HISS run on dangling-bond center Ga2Al≡As• near the interface between Al2O3 and an As-terminated GaAs(001) substrate, 1.0 Å into the GaAs from interface 2, the lower As-terminated (001) face of GaAs against Al2O3, total charge 0, reaction: As-H + H′2 → As-H′ + HH′ (remark: one path at one site in one model; more than one step, with one saddle converged; not checked against measurements) finished: saddle-point energy measured from the neutral passivated site and a gas-phase H2 molecule at infinite separation = 1.89 eV
RPBE on rescaled r2SCAN geometries run on additional F atom in a-W36Si14N50, in one cell, at the highest saddle of the easiest endless path, with nearby atoms W 2.11, N 2.20, N 2.25, W 2.29, N 2.30, W 2.48 Å away, without zero-point energy (remark: not checked against measurements; an unconverged hop may be higher; for H in metallic glasses such barriers are mostly above the measured ones; a learned potential made the glass) finished: activation energy for permeation per atom relative to F2 gas = 0.00 eV